DFT results

1. WMo2ReS8 (P3m1), biaxial ε_∥ = +2.4%, (0001) plane: PBE+D3(BJ) (remark: doubtful) DOS within ~0.4 eV of E_F 0.256 states/eV per atom, spin polarization near E_F 19.33 %
2. B27 titanium monosilicide, biaxial ε_∥ = +3.6%, (001) plane: DFT-PBEsol strain energy 34.98 meV per atom, mean in-plane stress (negative in compression) 10.15 GPa
3. ordered Hf0.4Zr0.6N (I4/mmm): DFT (LDA) (remark: doubtful) DOS within ~0.2 eV of E_F 0.300 states/eV per atom
4. Sc2InAl2N5 (Immm), +3% uniaxial strain along [100]: DFT-PBE effective mass of electrons 0.67 m₀
5. MoFe2Al (Fm-3m): DFT-PBEsol (remark: not the ground state) volume 12.1 Å3/atom
6. CdZn3S2Te2 (P-4m2), biaxial ε_∥ = -0.8%, (001) plane: HSE06@PBE calculated direct band gap 1.551 eV
7. Sn2ZrGeS4Se4 (C2), at the lattice parameters of Sn2TiGeS4Se4: GLLB-SC calculated direct band gap 2.571 eV
8. Sr2InPO6 (P4/mmm): DFT-r2SCAN theoretical density 5.642 g/cc, mean nearest-neighbour (NN) spacing 2.014 Å, unit-cell edge length a 4.009 Å, cell length c 7.636 Å, mean bond length between the P site and its 6 nearest neighbours 1.851 Å